crystal, symmetry, method, computed optical gap by G0W0 and the Bethe-Salpeter equation [eV], energy of the lowest direct exciton by G0W0 and the Bethe-Salpeter equation [eV], computed binding energy of the exciton that the optical gap counts [eV]
ThHfO4, C2/c, G0W0 with the Bethe-Salpeter equation (from r2SCAN), 6.50, 6.54, 0.59